DFT results

PtSiS (P2$_1$3, No. 198), temperature: 300 by r2SCAN+rVV10 -> κ$_L$ along the highest-κ direction at room temperature (r2SCAN, BTE) 44.53 W/m-K, isotopically pure average lattice thermal conductivity at room temperature (r2SCAN, BTE) 45.73 W/m-K, relative weight of four-phonon processes in the scattering of heat-conducting phonons at room temperature (r2SCAN Boltzmann transport) 3.8 %, thermal-conductivity-weighted median phonon mean free path at room temperature from r2SCAN BTE calculations 267.7 nm, r2SCAN phonon thermal conductivity in the a direction at room temperature from Boltzmann transport theory 44.53 W/m-K, r2SCAN lattice thermal conductivity κ$_L$ in the b direction at room temperature from the phonon Boltzmann equation 44.53 W/m-K
GaAlS$_3$ (Cc, No. 9), temperature: 300 by DFT-r2SCAN -> κ$_L$ along the highest-κ direction at room temperature (r2SCAN, BTE) 12.57 W/m-K, isotopically pure average lattice thermal conductivity at room temperature (r2SCAN, BTE) 9.30 W/m-K, relative weight of four-phonon processes in the scattering of heat-conducting phonons at room temperature (r2SCAN Boltzmann transport) 9.5 %, thermal-conductivity-weighted median phonon mean free path at room temperature from r2SCAN BTE calculations 120.2 nm, r2SCAN phonon thermal conductivity in the a direction at room temperature from Boltzmann transport theory 8.93 W/m-K, r2SCAN lattice thermal conductivity κ$_L$ in the b direction at room temperature from the phonon Boltzmann equation 7.80 W/m-K
Mg$_2$Al$_2$S$_5$ (P$\bar{3}$m1, No. 164), temperature: 300 by r2SCAN+rVV10 -> κ$_L$ along the highest-κ direction at room temperature (r2SCAN, BTE) 15.39 W/m-K, isotopically pure average lattice thermal conductivity at room temperature (r2SCAN, BTE) 10.89 W/m-K, relative weight of four-phonon processes in the scattering of heat-conducting phonons at room temperature (r2SCAN Boltzmann transport) 6.0 %, thermal-conductivity-weighted median phonon mean free path at room temperature from r2SCAN BTE calculations 29.5 nm, r2SCAN phonon thermal conductivity in the a direction at room temperature from Boltzmann transport theory 15.39 W/m-K, r2SCAN lattice thermal conductivity κ$_L$ in the b direction at room temperature from the phonon Boltzmann equation 15.39 W/m-K
Mg$_2$In$_2$S$_5$ (P$\bar{3}$m1, No. 164) by r2SCAN+rVV10 -> κ$_L$ along the highest-κ direction at room temperature (r2SCAN, BTE) 7.93 W/m-K
Lu2MoO6 (C2/c) by DFT-r2SCAN -> κ$_L$ along the highest-κ direction at room temperature (r2SCAN, BTE) 3.18 W/m-K
Sc$_2$ZrO$_5$ (Cmcm, No. 63), temperature: 300 by DFT-r2SCAN -> κ$_L$ along the highest-κ direction at room temperature (r2SCAN, BTE) 14.46 W/m-K, isotopically pure average lattice thermal conductivity at room temperature (r2SCAN, BTE) 12.86 W/m-K, relative weight of four-phonon processes in the scattering of heat-conducting phonons at room temperature (r2SCAN Boltzmann transport) 6.6 %, thermal-conductivity-weighted median phonon mean free path at room temperature from r2SCAN BTE calculations 64.8 nm, r2SCAN phonon thermal conductivity in the a direction at room temperature from Boltzmann transport theory 13.62 W/m-K, r2SCAN lattice thermal conductivity κ$_L$ in the b direction at room temperature from the phonon Boltzmann equation 10.27 W/m-K
NaBiTeSe (R3m, No. 160), temperature: 300 by DFT-r2SCAN -> κ$_L$ along the highest-κ direction at room temperature (r2SCAN, BTE) 1.21 W/m-K, isotopically pure average lattice thermal conductivity at room temperature (r2SCAN, BTE) 1.01 W/m-K, relative weight of four-phonon processes in the scattering of heat-conducting phonons at room temperature (r2SCAN Boltzmann transport) 12.3 %, thermal-conductivity-weighted median phonon mean free path at room temperature from r2SCAN BTE calculations 7.6 nm, r2SCAN phonon thermal conductivity in the a direction at room temperature from Boltzmann transport theory 1.21 W/m-K, r2SCAN lattice thermal conductivity κ$_L$ in the b direction at room temperature from the phonon Boltzmann equation 1.21 W/m-K
MgZn$_2$O$_3$ (P6$_3$mc, No. 186), temperature: 300 by DFT-r2SCAN -> κ$_L$ along the highest-κ direction at room temperature (r2SCAN, BTE) 39.82 W/m-K, isotopically pure average lattice thermal conductivity at room temperature (r2SCAN, BTE) 38.00 W/m-K, relative weight of four-phonon processes in the scattering of heat-conducting phonons at room temperature (r2SCAN Boltzmann transport) 7.8 %, thermal-conductivity-weighted median phonon mean free path at room temperature from r2SCAN BTE calculations 86.4 nm, r2SCAN phonon thermal conductivity in the a direction at room temperature from Boltzmann transport theory 39.82 W/m-K, r2SCAN lattice thermal conductivity κ$_L$ in the b direction at room temperature from the phonon Boltzmann equation 39.82 W/m-K
Sc6O4Se5 (C2/m), temperature: 300 by r2SCAN+rVV10 -> κ$_L$ along the highest-κ direction at room temperature (r2SCAN, BTE) 6.44 W/m-K, isotopically pure average lattice thermal conductivity at room temperature (r2SCAN, BTE) 4.18 W/m-K, relative weight of four-phonon processes in the scattering of heat-conducting phonons at room temperature (r2SCAN Boltzmann transport) 5.3 %, thermal-conductivity-weighted median phonon mean free path at room temperature from r2SCAN BTE calculations 19.0 nm, r2SCAN phonon thermal conductivity in the a direction at room temperature from Boltzmann transport theory 2.70 W/m-K, r2SCAN lattice thermal conductivity κ$_L$ in the b direction at room temperature from the phonon Boltzmann equation 6.44 W/m-K
NiPtS2 (Pmna), temperature: 300 by DFT-r2SCAN -> κ$_L$ along the highest-κ direction at room temperature (r2SCAN, BTE) 40.28 W/m-K, isotopically pure average lattice thermal conductivity at room temperature (r2SCAN, BTE) 37.32 W/m-K, relative weight of four-phonon processes in the scattering of heat-conducting phonons at room temperature (r2SCAN Boltzmann transport) 10.8 %, thermal-conductivity-weighted median phonon mean free path at room temperature from r2SCAN BTE calculations 145.3 nm, r2SCAN phonon thermal conductivity in the a direction at room temperature from Boltzmann transport theory 32.52 W/m-K, r2SCAN lattice thermal conductivity κ$_L$ in the b direction at room temperature from the phonon Boltzmann equation 35.46 W/m-K
Lu$_3$Al(TeO$_6$)(BO$_3$)$_2$ (R3, No. 146), temperature: 300 by DFT-r2SCAN -> κ$_L$ along the highest-κ direction at room temperature (r2SCAN, BTE) 7.65 W/m-K, isotopically pure average lattice thermal conductivity at room temperature (r2SCAN, BTE) 7.36 W/m-K, relative weight of four-phonon processes in the scattering of heat-conducting phonons at room temperature (r2SCAN Boltzmann transport) 3.7 %, thermal-conductivity-weighted median phonon mean free path at room temperature from r2SCAN BTE calculations 61.6 nm, r2SCAN phonon thermal conductivity in the a direction at room temperature from Boltzmann transport theory 7.65 W/m-K, r2SCAN lattice thermal conductivity κ$_L$ in the b direction at room temperature from the phonon Boltzmann equation 7.65 W/m-K
SbTeI (C2/m), temperature: 300 by r2SCAN+rVV10 -> κ$_L$ along the highest-κ direction at room temperature (r2SCAN, BTE) 2.17 W/m-K, isotopically pure average lattice thermal conductivity at room temperature (r2SCAN, BTE) 1.15 W/m-K, relative weight of four-phonon processes in the scattering of heat-conducting phonons at room temperature (r2SCAN Boltzmann transport) 13.7 %, thermal-conductivity-weighted median phonon mean free path at room temperature from r2SCAN BTE calculations 11.0 nm, r2SCAN phonon thermal conductivity in the a direction at room temperature from Boltzmann transport theory 0.47 W/m-K, r2SCAN lattice thermal conductivity κ$_L$ in the b direction at room temperature from the phonon Boltzmann equation 2.17 W/m-K
Cs$_4$BaSr$_3$Sb$_3$AsO$_{12}$ (P3, No. 143) by DFT-r2SCAN -> κ$_L$ along the highest-κ direction at room temperature (r2SCAN, BTE) 1.27 W/m-K
LiBTe$_2$ (I$\bar{4}$2d, No. 122), temperature: 300 by r2SCAN+rVV10 -> κ$_L$ along the highest-κ direction at room temperature (r2SCAN, BTE) 7.70 W/m-K, isotopically pure average lattice thermal conductivity at room temperature (r2SCAN, BTE) 7.17 W/m-K, relative weight of four-phonon processes in the scattering of heat-conducting phonons at room temperature (r2SCAN Boltzmann transport) 9.1 %, thermal-conductivity-weighted median phonon mean free path at room temperature from r2SCAN BTE calculations 64.8 nm, r2SCAN phonon thermal conductivity in the a direction at room temperature from Boltzmann transport theory 6.53 W/m-K, r2SCAN lattice thermal conductivity κ$_L$ in the b direction at room temperature from the phonon Boltzmann equation 6.53 W/m-K
rock-salt ZnO (Fm$\bar{3}$m, No. 225) by DFT-r2SCAN -> κ$_L$ along the highest-κ direction at room temperature (r2SCAN, BTE) 10.15 W/m-K, ratio of lattice thermal conductivity to coefficient of linear thermal expansion at room temperature (r2SCAN) 0.73 MW/m
Cs$_3$YBiSb (Pccm, No. 49) by DFT-r2SCAN -> κ$_L$ along the highest-κ direction at room temperature (r2SCAN, BTE) 0.62 W/m-K
Cd2OS (I-42d) by DFT-r2SCAN -> κ$_L$ along the highest-κ direction at room temperature (r2SCAN, BTE) 5.40 W/m-K
AlTiSbO$_6$ (P4$_2$nm, No. 102), temperature: 300 by DFT-r2SCAN -> κ$_L$ along the highest-κ direction at room temperature (r2SCAN, BTE) 16.39 W/m-K, isotopically pure average lattice thermal conductivity at room temperature (r2SCAN, BTE) 15.68 W/m-K, relative weight of four-phonon processes in the scattering of heat-conducting phonons at room temperature (r2SCAN Boltzmann transport) 3.1 %, thermal-conductivity-weighted median phonon mean free path at room temperature from r2SCAN BTE calculations 65.4 nm, r2SCAN phonon thermal conductivity in the a direction at room temperature from Boltzmann transport theory 15.15 W/m-K, r2SCAN lattice thermal conductivity κ$_L$ in the b direction at room temperature from the phonon Boltzmann equation 15.15 W/m-K
AgCdGaTe3 (Cm) by r2SCAN+rVV10 -> κ$_L$ along the highest-κ direction at room temperature (r2SCAN, BTE) 1.88 W/m-K
Ba2ZnBi2 (Ibam) by r2SCAN+rVV10 -> κ$_L$ along the highest-κ direction at room temperature (r2SCAN, BTE) 1.56 W/m-K
Be$_5$PoTe$_4$ (I$\bar{4}$m2, No. 119), temperature: 300 by r2SCAN+rVV10 -> κ$_L$ along the highest-κ direction at room temperature (r2SCAN, BTE) 48.44 W/m-K, isotopically pure average lattice thermal conductivity at room temperature (r2SCAN, BTE) 60.32 W/m-K, relative weight of four-phonon processes in the scattering of heat-conducting phonons at room temperature (r2SCAN Boltzmann transport) 9.5 %, thermal-conductivity-weighted median phonon mean free path at room temperature from r2SCAN BTE calculations 136.3 nm, r2SCAN phonon thermal conductivity in the a direction at room temperature from Boltzmann transport theory 48.44 W/m-K, r2SCAN lattice thermal conductivity κ$_L$ in the b direction at room temperature from the phonon Boltzmann equation 48.44 W/m-K
CuCdAl3Sb2Te3 (Imm2), temperature: 300 by r2SCAN+rVV10 -> κ$_L$ along the highest-κ direction at room temperature (r2SCAN, BTE) 5.36 W/m-K, isotopically pure average lattice thermal conductivity at room temperature (r2SCAN, BTE) 4.30 W/m-K, relative weight of four-phonon processes in the scattering of heat-conducting phonons at room temperature (r2SCAN Boltzmann transport) 23.4 %, thermal-conductivity-weighted median phonon mean free path at room temperature from r2SCAN BTE calculations 28.7 nm, r2SCAN phonon thermal conductivity in the a direction at room temperature from Boltzmann transport theory 5.36 W/m-K, r2SCAN lattice thermal conductivity κ$_L$ in the b direction at room temperature from the phonon Boltzmann equation 5.11 W/m-K
ordered BeSn$_{0.5}$Si$_{0.5}$P$_2$ (I$\bar{4}$, No. 82) by DFT-r2SCAN -> κ$_L$ along the highest-κ direction at room temperature (r2SCAN, BTE) 46.24 W/m-K
CuAu2NbTe4 (P-42m), temperature: 300 by DFT-r2SCAN -> κ$_L$ along the highest-κ direction at room temperature (r2SCAN, BTE) 2.69 W/m-K, isotopically pure average lattice thermal conductivity at room temperature (r2SCAN, BTE) 2.67 W/m-K, relative weight of four-phonon processes in the scattering of heat-conducting phonons at room temperature (r2SCAN Boltzmann transport) 12.2 %, thermal-conductivity-weighted median phonon mean free path at room temperature from r2SCAN BTE calculations 153.5 nm, r2SCAN phonon thermal conductivity in the a direction at room temperature from Boltzmann transport theory 2.69 W/m-K, r2SCAN lattice thermal conductivity κ$_L$ in the b direction at room temperature from the phonon Boltzmann equation 2.69 W/m-K